Computed values

Within BEEF-vdW, In2Al4P3Sb3 (P3m1) (-3% biaxial strain in the (11-20) plane) is found to have an elastic strain energy of 17.57 meV/atom and a mean in-plane stress σ∥ (positive = tensile) of -3.497 GPa.
SnMgSeO6 (P312, no. 149) was studied in DFT (r2SCAN), where its calculated lowest direct bandgap equals 2.610 eV.